Simulation summary

We ran DFT (r2SCAN) on ordered Si-for-W substitution (1 per 16 W sites) in W [Im-3m] (W15Si cell in Pm-3m, no net charge) (remark: good to about 1 Å³) and found that its solute-induced change in volume ΔV per atom of silicon, referenced to the pure matrix is -3.7 Å³.